Simulation summary

FeCrS3 in R3c by a study of an altermagnet's splitting in HSE06 (with r²SCAN's k-mesh correction) → mean AM spin splitting at the HSE06 level 0.041 eV
KCu2Mg2V3O12 in C2/c by a test of r²SCAN's magnetic order (no splitting calculated) → mean AM spin splitting at the HSE06 level 0.000 eV